Simulation summary

orthorhombic YMoO₃ (Pnma, no. 62) by r²SCAN → modulus of rigidity (G) 72 GPa, E 191 GPa
orthorhombic K₂Li₃GaO₄ (Ibam, no. 72) by r²SCAN → mean atomic volume 13 A^3/atom